Calculated properties

With B3LYP, we obtain for orthorhombic aluminum tungstate (Al2W3O12) (Pbcn) a computed band-gap energy of 6.4 eV. With r²SCAN+U, we obtain for T′-neodymium cuprate (I4/mmm) (remark: the highest of several in any direction; with HSE06's ε∞) a longitudinal-optical (LO) phonon frequency at the Brillouin zone center of 620 cm^-1.